{"formula": "trigonal C3 Cl7 F1 Hf4 V3", "sg": "P3m1", "case": "wavelength: 555, thickness: 200", "xc": "DFT-r2SCAN", "color coordinate b*": 2, "chroma in the L*a*b* color space": 2, "planar-surface αs [%]": 72, "T_vis (daylight, 200 nm thick film) [%]": 6}
{"formula": "hexagonal MgB₂", "case": "wavelength: 633, thickness: 10", "xc": "DFT-r2SCAN", "color coordinate b*": 19, "chroma in the L*a*b* color space": 20, "planar-surface αs [%]": 27, "T_vis (daylight, 10 nm thick film) [%]": 61, "width of the spectral range with hyperbolic behavior [eV]": 0.00, "absolute reflectance anisotropy between polarizations at 633 nm [points]": 35}
{"formula": "hexagonal Ir1 Os1 Re6", "sg": "P6̄m2", "case": "wavelength: 633, thickness: 10", "xc": "DFT-r2SCAN", "color coordinate b*": -3, "chroma in the L*a*b* color space": 3, "planar-surface αs [%]": 38, "T_vis (daylight, 10 nm thick film) [%]": 21, "width of the spectral range with hyperbolic behavior [eV]": 0.00, "absolute reflectance anisotropy between polarizations at 633 nm [points]": 9}
{"formula": "monoclinic Ir2 Ni2 Rh1", "sg": "C2/m", "case": "wavelength: 633, thickness: 10", "xc": "r2SCAN+rVV10", "color coordinate b*": 1, "chroma in the L*a*b* color space": 1, "planar-surface αs [%]": 23, "T_vis (daylight, 10 nm thick film) [%]": 11, "width of the spectral range with hyperbolic behavior [eV]": 0.00, "absolute reflectance anisotropy between polarizations at 633 nm [points]": 1}
{"formula": "Zr9S2", "sg": "P21/c", "case": "wavelength: 633, thickness: 10", "xc": "DFT-PBEsol", "color coordinate b*": 2, "chroma in the L*a*b* color space": 2, "planar-surface αs [%]": 37, "T_vis (daylight, 10 nm thick film) [%]": 18, "width of the spectral range with hyperbolic behavior [eV]": 0.00, "absolute reflectance anisotropy between polarizations at 633 nm [points]": 1}
{"formula": "MgSc5Ti13N20", "sg": "P1", "case": "wavelength: 633, thickness: 10", "xc": "DFT-r2SCAN", "color coordinate b*": -9, "chroma in the L*a*b* color space": 10, "planar-surface αs [%]": 51, "T_vis (daylight, 10 nm thick film) [%]": 70, "width of the spectral range with hyperbolic behavior [eV]": 0.00, "absolute reflectance anisotropy between polarizations at 633 nm [points]": 9}
{"formula": "orthorhombic Mn2 Pb1 Te8 Y1", "sg": "Pmma", "case": "wavelength: 633, thickness: 10", "xc": "r2SCAN+rVV10", "color coordinate b*": -10, "chroma in the L*a*b* color space": 12, "planar-surface αs [%]": 54, "T_vis (daylight, 10 nm thick film) [%]": 57, "width of the spectral range with hyperbolic behavior [eV]": 0.26, "absolute reflectance anisotropy between polarizations at 633 nm [points]": 24}
{"formula": "BiPd3Te2", "sg": "P63/mmc", "case": "wavelength: 1000, thickness: 10", "xc": "DFT-r2SCAN", "color coordinate b*": 1, "chroma in the L*a*b* color space": 3, "planar-surface αs [%]": 29, "T_vis (daylight, 10 nm thick film) [%]": 30, "width of the spectral range with hyperbolic behavior [eV]": 0.00, "absolute reflectance anisotropy between polarizations at 1000 nm [points]": 2}